First-principles data

Y2RhSi2 in #12, dilute limit of Ga doping; r2SCAN (remark: it replaces Si; with a chemical potential of -1.41 eV for the replaced atom); solution energy E_sol (elemental solute reference): -1.02 eV
YNi2Ge2 in #139, dilute limit of As doping; r2SCAN (remark: it replaces Ge; with a chemical potential of -0.95 eV for the replaced atom); solution energy E_sol (elemental solute reference): -1.38 eV
theta-copper dialuminide, dilute limit of Se doping; r2SCAN (remark: it replaces Al; with a chemical potential of 0.0 eV for the replaced atom); solution energy E_sol (elemental solute reference): 0.75 eV
iron monoaluminide in #123, dilute limit of Sc doping; r2SCAN (remark: it replaces Fe; with a chemical potential of -0.19 eV for the replaced atom); solution energy E_sol (elemental solute reference): 0.36 eV